NiSi2 in Fm-3m, Si migration by the vacancy mechanism, self-diffusion, rich limits set by the pure elements or spontaneous vacancies, ignoring other compounds
functional: PBEsol on r2SCAN geometries
remark: the same calculation in r2SCAN missed its lab check; an upper bound; diffusion in real samples may be far faster
diffusion activation energy at the equilibrium vacancy concentration under Ni-rich conditions: 1.27 eV
diffusion activation energy at the equilibrium vacancy concentration under Si-rich conditions: 1.95 eV

a single Pt adatom on Pt(111) under 1.5% of biaxial tension
functional: GGA-PBEsol
remark: the same calculation in r2SCAN+rVV10 missed its lab check on metal adatoms
E_ads (vs. isolated atom, negative = bound): -5.162 eV

Si2H6(ads) → SiH3SiH2(ads) + H(ads) on Si-terminated Mo3Si(110), CO-precovered at 3.0 nm⁻², cell cross-section 1.35 nm^2
functional: optB88-vdW//rev-vdW-DF2
remark: the same calculation in rev-vdW-DF2 missed its lab check on clean surfaces' barriers; an adsorbate has partly split; the saddle has no imaginary mode on a rigid slab
Ea from the adsorbed reactant: 0.17 eV
activation energy of the reverse reaction from the separately adsorbed products: 0.45 eV

rocksalt-structured AlN with 12.5% of its cation sites taken by In and 12.5% by Gd, unstressed, disorder represented by a single Al36In6Gd6N48 quasirandom cell
functional: GGA-PBEsol
remark: the same calculation in HSE06 missed its lab check; 4f levels left out
calculated E_gap (counting any defect levels): 2.44 eV

conversion of adsorbed CH3C(CH2)O and adsorbed oxygen into adsorbed CH3C(CH)O and adsorbed OH on W(110)
functional: harmonic transition-state theory on rev-vdW-DF2
remark: this method missed its lab check on barriers
log10 of the forward rate constant in site⁻¹ s⁻¹ at 200 °C and unit coverages: -0.1
log10 of the forward rate constant in site⁻¹ s⁻¹ at 300 °C and unit coverages: 2.2
log10 of the forward rate constant in site⁻¹ s⁻¹ at 400 °C and unit coverages: 3.8
log10 kb (s⁻¹ per site, unit coverages) at 300 °C: 8.0

H-terminated Si(001)-(2×1), band of the bend of SiH bonded to two Si and Sn (the lower in wavenumber of 2 such; one mode per cell) at the reacting site before the step H* + H* → H2(g) (at neighbouring atoms of two dimers in one row (Si-H and Sn-H)), supercell cross-section 2.4 nm²
functional: rev-vdW-DF2
remark: not checked against measurements
integrated IR absorption intensity per cell, polarised along the surface normal: 0.1 km/mol

non-crystalline In-Zn oxide of metal composition In:Zn = 1:2, O atom (bonded to 2 In and 1 Zn; 2.80 Å from the defect) at interstitial H (charge -1; as H on metal; nearest metals Zn at 1.6 Å, Zn at 1.7 Å, In at 2.8 Å, Zn at 2.8 Å and Zn at 3.3 Å)
functional: HSE06 on r2SCAN geometries
remark: such values missed their lab check; a learned potential made the glass; usually not the lowest form at this charge
C_Q(¹⁷O): 5.51 MHz

pristine molybdenum (110) substrate, C atom (bonded to 3 H and Pt) of intact adsorbed Pt(MeCp)Me3, adsorbed at an areal density of 0.89/nm²
functional: r2SCAN+rVV10
remark: partly dissociated, with a bond stretched by over 18%
length of the shortest carbon–hydrogen bond: 1.09 Å
max. C-H bond distance: 1.10 Å
height along the surface normal, measured from the adsorbate-free slab's topmost heavy atom: 3.0 Å

cubic Y2O3, pair made of a N-for-O substitution and an Al-for-Y substitution (N_{O}–Al_{Y}), charge state -1, at the Y site coordinated by 6 O at 2.25–2.33 Å
functional: r²SCAN
Bader effective charge of an individual O atom at a distance of 5.0 Å from the defect center: -1.46 e
Bader effective charge of an individual O atom at a distance of 5.1 Å from the defect center: -1.47 e

pristine copper (111) substrate, W atom (in C5O5W; bonded to 5 C, and to 2 Cu of the surface) of the adsorbed product of the step W(CO)6 → W(CO)5* + CO*, adsorbed at an areal density of 1.14/nm²
functional: r2SCAN on r2SCAN+rVV10 geometries
remark: the product may have lower forms
Bader atomic charge q(W) in the electronic ground state: 1.41 e
net Bader charge of the core-ionized tungsten atom, core-hole charge included: 1.07 e
Bader electrons gained by the adsorbate upon core-hole creation (overestimates the charge transfer): 0.88

amorphous In-Zn oxide (In:Zn = 5:1), O atom (neighbours In at 2.10 Å (which has 5 O), In at 2.14 Å (5 O), In at 2.20 Å (5 O), In at 2.55 Å (7 O)), defect-free, quenched sample 3, 1 eV broadening, energy scale calibrated to ZnO's measured peak
functional: r2SCAN with a full core hole
remark: not checked against measurements; a learned potential made the glass
O K-edge σ_abs at peak 1 of 2: 1.13 Mb
O K-edge absorption cross section at the 2nd of 2 peaks: 0.87 Mb

Ir in Fm-3m, (11 9 -1) free surface, vicinal to (110), no surface reconstruction
functional: RPBE on rescaled PBEsol geometries
remark: not checked against measurements
work function: 4.80 eV

hydroxylated bixbyite In2O3(111) surface with 3.4 bridging OH groups per nm², C atom (in C2H6Ga; bonded to 3 H and Ga; C-Ga 1.95 Å) of the adsorbed product of the step O-H* + GaMe3 → O-GaMe2* + CH4, adsorbed at an areal density of 0.56/nm²
functional: r2SCAN ΔSCF on r2SCAN+rVV10 geometries
remark: not checked against measurements; the product may have lower forms
C 1s CLS (ref.: C bonded to 3 H and Ga in GaMe3 gas): -1.86 eV
ΔEIS(C 1s) vs. C bonded to 3 H and Ga in gaseous GaMe3: -0.81 eV
C 1s core-level shift, final-state (screening) term, referenced to C bound to 3 H and Ga in gaseous Ga(CH3)3: -1.05 eV

Nb in Im-3m, substitutional P on the Nb site at the 1/2⟨111⟩ edge dislocation, b = 1/2⟨111⟩, ξ ∥ ⟨112⟩, (110) glide plane, defect repeated periodically every 8.0 Å along the line
functional: GGA-PBEsol
nearest-neighbor distance of P at the dislocation core: 2.48 Å
net charge of P at the dislocation core from Löwdin population analysis: -0.15 e
separation between the most favourable binding site and the centre of the dislocation core: 0.9 Å
excess Voronoi cell volume at its preferred segregation site in the solute-free core: -3.1 %

MnCl2 surface with (10-14) orientation, reaction Mn(OiPr)2* → Mn vacancy + Mn(OiPr)2(g) at a top Mn atom (originally bonded to 5 Cl), 1.58 nm^2 surface supercell
functional: r2SCAN+rVV10
remark: not checked against measurements
desorption energy of the etching product: 3.52 eV

ZnO, pair made of a Li-for-Zn substitution and a Li-for-Zn substitution (Li_{Zn}–Li_{Zn}), charge -1, spin 1/2, about C1 symmetry, nucleus: Li with 4 O at 1.92 to 2.04 Å, part of the defect, 2.04 Å from the atom with the most spin
functional: DD-PBE0 on HSE06 geometries
isotropic hyperfine constant a(⁷Li): -2.69 MHz
dipolar HFCC A_dip of ⁷Li (A∥ = A_iso + 2A_dip): 2.80 MHz
nuclear quadrupole coupling constant of lithium-7: -0.17 MHz
spin-up minus spin-down electron count in the atom's Voronoi cell: -0.001 electrons

non-crystalline In-Zn oxide of metal composition In:Zn = 2:1, mean spectrum of 8 random O atoms, defect-free quenched configuration #3, spectral broadening 1 eV, measured ZnO peak used as the energy calibration standard
functional: r2SCAN with half a core hole
remark: not checked against measurements; a learned potential made the glass
O K-edge σ_abs at peak 1 of 3: 1.01 Mb
O K-edge absorption cross section at the 2nd of 3 peaks: 0.83 Mb
peak absorption cross section σ_peak at the oxygen K edge (3rd peak out of 3): 0.76 Mb

hydroxylated monoclinic ZrO2(001) (bridging OH density 7.5 nm⁻²), band of the bend of OH bonded to two Zr (mixed with the antisymmetric Zr-O stretch of OH bonded to two Zr; symmetric Zr-O stretch of OH bonded to two Zr; the 4th highest in wavenumber of 4 such; 5 modes per cell), supercell cross-section 1.1 nm²
functional: rev-vdW-DF2
remark: such values missed their lab check in r2SCAN+rVV10; less sure, as it couples to atoms that were held
ω_harm (intensity-weighted mean): 488 cm^-1

MoN in Pnma, Ir on N's site
functional: r²SCAN
remark: not checked against measurements; the perfect host can distort, which makes this less sure
E_sol(Ir) vs. bulk Ir and N2: 6.71 eV

van der Waals bilayer of monolayer GaSe-type AlSe on polar monolayer α-In2Se3-type Ga2Se3, 1×1-on-1×1 cell matching, polar layer strained to fit, polarization pointing away from the AlSe overlayer (GaSe type) on its sixfold side
functional: HSE06 on r2SCAN+rVV10 geometries
remark: not checked against measurements
E_VBM − E_vac (top-side vacuum, k at 0.29 of Γ→K): -6.242 eV
fraction of the VBM probability density in layer 1 from the bottom: 15 %
fraction of the VBM probability density in layer 2 from the bottom: 85 %
E_CBM(M) − E_vac (top side): -4.610 eV
wavefunction weight on layer 1 from the bottom at the conduction band edge Ec: 98 %
wavefunction weight on layer 2 from the bottom at the conduction band edge Ec: 2 %

β-Ga2O3 in C2/m, pair made of a S-for-O substitution and a Fe-for-Ga substitution (S_{O}–Fe_{Ga}), most stable configuration of each charge state
functional: HSE
remark: the supercell may bias an open shell's anisotropy; not checked against measurements
sensitivity of the defect formation energy to biaxial tensile strain in the (001) plane, charge state +2, electron chemical potential at the VBM: -129 meV/%
strain coefficient of the formation energy for uniaxial stress along [100], tension positive, charge state q = +2, EF = VBM: 25 meV/%

bond-breaking step CH3CH2OH* → CH3CH2O* + hydrogen adatom on rhodium (111) with a preadsorbed PF3 density of 3.0 nm⁻², cell cross-section 1.01 nm^2
functional: harmonic transition-state theory on RPBE//rev-vdW-DF2
remark: any barrier to entering the layer is left out
log10 of the reactive sticking coefficient at 300 °C, neglecting site blocking by the layer: -11.8

amorphous In-Zn oxide (In:Zn = 1:1), O atom (bonded to 1 In and 2 Zn; 2.96 Å from the defect) at an O vacancy (charge +2; the missing O was bonded to 4 In; nearest metals In at 2.6 Å, In at 2.7 Å, In at 2.7 Å, In at 2.8 Å and Zn at 3.4 Å)
functional: r²SCAN
remark: such values missed their lab check; a learned potential made the glass; includes a lasting rearrangement of the glass; the sign means little, as η is near 1
C_Q(¹⁷O): -3.33 MHz
asymmetry parameter η of the electric field gradient tensor: 0.92

amorphous indium gallium zinc oxide with an atomic ratio of In:Ga:Zn = 1:4:1, O atom (bonded to 3 Ga; 3.74 Å from the defect) at interstitial H (charge +1; as a hydroxyl; nearest metals Ga at 2.3 Å, Ga at 2.6 Å, In at 2.7 Å, Zn at 3.0 Å and Ga at 3.2 Å)
functional: r²SCAN
remark: not checked against measurements; a learned potential made the glass; without the cell's charged background, about 0.2 eV higher per unit of positive charge; with the core hole its sign may differ
ΔEB(O 1s, initial state) with respect to the pristine-film O average: 0.31 eV
initial-state contribution to the O 1s binding energy shift, referenced to the same atom with no defect present: 0.24 eV

alpha-Al2O3 in R-3c, Ca on Al's site next to Ga on Al's site, charge 0, spin 1/2, about C1 symmetry, nucleus: O with 4 Al at 1.86 to 1.99 Å, 2.56 Å from the atom with the most spin
functional: HSE
spin-up minus spin-down p occupation in the atom's PAW sphere: 0.033 electrons

Ge, pair made of a substitutional N impurity and a substitutional Ga impurity (N_{Ge}–Ga_{Ge}), at the measured lattice, charge 0, C3v symmetry, local vibrational mode: the 2nd highest of 2
functional: r²SCAN
change in harmonic vibrational frequency on ¹⁵N labelling of the ¹⁴N atom of the defect: -12.1 cm^-1

the reaction CH3NH* → CH3* + NH* on Al-terminated D023-ZrAl3(110)
functional: rev-vdW-DF2
remark: not checked against measurements
energy of reaction with all species adsorbed separately: -0.19 eV

HfAu3 in Pmmn, top-surface normal (110), J ∥ [001], single crystal, p = 0, b > a setting
functional: r2SCAN + a Boltzmann size-effect model
remark: not checked against measurements; its bulk resistivity comes from a calculation that missed its lab check
square-wire resistivity at 295 K and 5 nm linewidth: 76.1 μΩ·cm
square-wire resistivity at 295 K and 10 nm linewidth: 55.0 μΩ·cm
square-wire resistivity at 295 K and 20 nm linewidth: 44.2 μΩ·cm

monoclinic HfO2, pair made of a W-for-Hf substitution and a Lu-for-Hf substitution (W_{Hf}–Lu_{Hf}), most stable configuration of each charge state
functional: DD-r2SCAN
remark: not checked against measurements
relaxation volume in charge state 0: 0.4 Å³

amorphous indium gallium zinc oxide with an atomic ratio of In:Ga:Zn = 1:2:1, Ga atom (with a share of the trapped electrons; neighbours O at 1.85, 1.90 and 1.93 Å; nearest metal Ga at 2.48 Å; 1.8 Å from the defect) at an O vacancy (charge 0; the missing O was bonded to 1 In and 2 Ga; nearest metals Ga at 1.5 Å, Ga at 1.8 Å, In at 2.9 Å, In at 2.9 Å and Zn at 3.2 Å)
functional: LAK on r2SCAN geometries
remark: such values missed their lab check; a learned potential made the glass
gallium-71 quadrupolar coupling C_Q: -16.7 MHz
asymmetry parameter η of the electric field gradient tensor: 0.76

breakup of surface-bound Ru(CO)5 into adsorbed Ru(CO)4 and CO fragments on the (0001) face of ruthenium already carrying 7.5 NH per square nanometer, cell cross-section 1.59 nm^2
functional: optB88-vdW//rev-vdW-DF2
remark: the same calculation in rev-vdW-DF2 missed its lab check on clean surfaces' barriers; the layer has a lower arrangement that the search missed; any barrier to entering the layer is left out
apparent activation barrier, referenced to the gas-phase reactant: -4.14 eV

2H-phase WS2 (P63/mmc) with 1.56% Cl-for-S substitution (dopant concentration 5.7×10²⁰ cm⁻³), bulk layered, fixed cell of the undoped crystal (r2SCAN+rVV10), periodic neutral dopants, mirror-only m site, SOC excluded
functional: LAK on r2SCAN+rVV10 geometries
remark: not checked against measurements; another form is close in energy, and other methods may prefer it
calculated mean energy of the majority-spin in-gap impurity band above the valence band maximum: 0.62 eV
calculated lower edge of the majority-spin in-gap impurity band relative to the VBM: 0.58 eV
calculated upper edge of the majority-spin impurity band in the gap, measured from the valence band maximum: 0.65 eV
fractional occupation of the majority-spin impurity band in the band gap: 100 %
degree of localisation on Cl of the majority-spin impurity band in the gap: 11 %
contribution from the neighbours of Cl to the impurity band in the band gap (majority spin): 60 %